SiO2(101) (α-cristobalite, 4.9 single silanols/nm²), band of the O-H stretch of weakly hydrogen-bonded OH bonded to Si (the lower in wavenumber of 2 such; one mode per cell) at the reacting site after the step O-Hf(C5H5)(OH)2* + H2O → O-Hf(OH)3* + CpH (earlier: HfCp(NMe2)3 binds at O-H and loses NMe2 as HNMe2, then H2O replaces the grafted group's NMe2 with OH, releasing HNMe2 (twice)), in-plane cell area of 1.6 nm² | rev-vdW-DF2 (remark: the product may have lower forms) | average bond length for the stretching mode: 0.979 Å